## Pd2AuBi, (110) film, about 9 Å thick, with Pt for the outermost Au
PBEsol results
mean NN distance: 2.736 angstrom
thickness between the outermost atoms: 7.271 angstrom
first-neighbor distance from a substitutional site to the film's host atoms: 2.729 angstrom

## Rh2ZnIn2 (100) [P4/mbm, no. 127], d_slab = 13.0 Å
HSE06 results
remark: doubtful: it includes the strain energy of another functional's geometry
surface energy per unit area: 1.76 J m-2

## SrCaInN [Cmcm, no. 63]
BEEF-vdW results
near-Fermi-level density of states (DOS, window half-width ≈ 0.2 eV): 0.324 states/eV per atom

## NaBaAgSnSe4 (100) [I-4, no. 82], d_slab = 3.7 Å
r2SCAN results
EA: 3.77 eV

## Ni5GaSe2 [I4/mmm, no. 139], sheet, 1-layer slab
vdW-DF-cx results
remark: doubtful: it includes the strain energy of another functional's geometry
ΔEf: -0.24 eV atom⁻¹

## BiSbSTe2 [P1, no. 1], neutral Sb vacancy defect (VSb) (3-fold site), cell size N_atoms = 30
rev-vdW-DF2 results
remark: doubtful: a reported test of magnetic order or of stability may not show what is said of it
mean radial shift ⟨Δr⟩ of the defect's first neighbours (negative if inward): 0.463 angstrom
largest displacement of a host atom: 0.948 angstrom

## Co2GaAl [Fm-3m], (110) surface, 4.0 Å film
PBEsol results
near-Fermi-level density of states (DOS, window half-width ≈ 0.2 eV): 1.478 states/eV per atom
spin polarization P close to the Fermi level: -61.02 %
highest spin moment of any atom: 0.701 μ_B

## MnCoNiSe3 [P21/m], sheet, 2 layers
r2SCAN results
remark: doubtful
near-Fermi-level density of states (DOS, window half-width ≈ 0.2 eV): 0.444 states/eV per atom
spin polarization P close to the Fermi level: 51.21 %
highest spin moment of any atom: 3.804 μ_B

## ordered TiS0.5Te1.5 [Pm, no. 6]
r²SCAN+SOC results
near-Fermi-level density of states (DOS, window half-width ≈ 0.4 eV): 0.436 states/eV per atom

## Ag3ZrSe4 [Fmm2, no. 42]
LDA results
near-Fermi-level density of states (DOS, window half-width ≈ 0.4 eV): 0.629 states/eV per atom

## SrCd6Zn4 [P-6m2]
MS-B86bl results
near-Fermi-level density of states (DOS, window half-width ≈ 0.4 eV): 0.285 states/eV per atom

## Ti3Zn2Ga (101) [P4/mmm, no. 123], d_slab = 8.1 Å
r²SCAN+SOC results
near-Fermi-level density of states (DOS, window half-width ≈ 0.2 eV): 1.250 states/eV per atom

## ordered Cd0.75Zn0.25S0.75Te0.25 (11-20) [R3m, no. 160], d_slab = 4.1 Å
PBEsol+D3(BJ) results
remark: doubtful: it includes the strain energy of another functional's geometry
surface energy per unit area: 0.94 J m-2

## ordered MoSe1.6Te0.4, neutral Se vacancy defect (VSe) (site 7 of 8) in a sheet, cell size N_atoms = 30
HSE06@PBE results
theoretical largest Eg near the Fermi energy: 1.292 eV
theoretical gap between the highest occupied and lowest unoccupied levels: 1.292 eV

## BeCd3Te4 (100) [I-42m, no. 121], d_slab = 9.4 Å
HSE06 results
theoretical bandgap: 1.34 eV

## MgAg2Cu [Fm-3m]
EAM (force field) results
elastic constant C11: 84.74 GPa
elastic constant C12: 92.02 GPa
elastic constant C44: 32.83 GPa

## PtAg5 [P-6m2, no. 187], Cu dopant on an Ag site (CuAg) (site 2 of 3), on 1 of 20 sublattice sites
PBEsol results
remark: doubtful
near-Fermi-level density of states (DOS, window half-width ≈ 0.4 eV): 0.356 states/eV per atom

## MgAgBi [P4/nmm], Ge substituting for Bi, 1 in 8
PBEsol results
near-Fermi-level density of states (DOS, window half-width ≈ 0.4 eV): 0.236 states/eV per atom

## Pt2Ni3Cu5 [P-6m2]
HSE06 results
ΔEf: 0.05 eV atom⁻¹

## La5GeSe4 [I4/m, no. 87]
r²SCAN+SOC results
near-Fermi-level density of states (DOS, window half-width ≈ 0.4 eV): 0.479 states/eV per atom

## K3TaSe2Po2 [Fmm2, no. 42], W dopant on a Ta site (WTa), on 1 of 4 sublattice sites
r2SCAN results
total spin moment per cell: 1 μ_B
highest spin moment of any atom: 0.606 μ_B

## Ag2Cu4O7F [C2], far pair
r2SCAN results
closest separation of the F atom pair: 3.499 angstrom

## Sc2RuNi (110) [P4/mmm, no. 123], d_slab = 11.2 Å
BEEF-vdW results
WF: 4.04 eV

## FeCo2Pt [I-4m2, no. 119]
r2SCAN results
a-axis length: 3.680 angstrom
unit cell dimension c: 7.324 angstrom
density: 12.35 g/cm^3
mean NN distance: 2.596 angstrom
minimum atomic pair distance r_min: 2.596 angstrom

## Mg2Sc3Ni2, (110) film, about 11 Å thick (on the ordered crystal's own axes), with Li for the outermost Mg
r2SCAN results
near-Fermi-level density of states (DOS, window half-width ≈ 0.2 eV): 0.771 states/eV per atom
spin polarization P close to the Fermi level: 10.48 %
highest spin moment of any atom: 0.594 μ_B

## Cs2TaI6 [Fm-3m, no. 225]
PET-OMat-S (machine-learned potential) results
mean atomic volume: 46.7 Å³/atom

## Al6P2As3Sb [P3m1], neutral Al vacancy (site 5 of 6), 48-atom cell
MS2 results
remark: doubtful: the moment doesn't fit the electron count, so bands are partly filled on this k-mesh
total spin moment per cell: 1.159 μ_B
highest spin moment of any atom: 0.294 μ_B

## ilmenite-type MgGeO3 (10-11) [R-3, no. 148], d_slab = 8.2 Å
SCAN results
ionization potential (IP): 6.19 eV

## Ti4NbGa3 (100) [I4/mmm, no. 139], d_slab = 10.9 Å
optB88-vdW results
remark: doubtful: it includes the strain energy of another functional's geometry
surface energy per unit area: 1.92 J m-2

## CaRhN [P4_2/mmc, no. 131], neutral Rh vacancy defect (VRh), 24 atoms per supercell, pure elements as reference
r2SCAN results
defect formation energy: 2.09 eV

## BaV2O6 [P2_1/c, no. 14]
HSEsol results
theoretical bandgap: 3.57 eV

## Zr2Cu2GeSiSb2 [P-4m2], neutral Zr-on-Ge antisite, 32-atom cell
HSE06 results
near-Fermi-level density of states (DOS, window half-width ≈ 0.4 eV): 0.311 states/eV per atom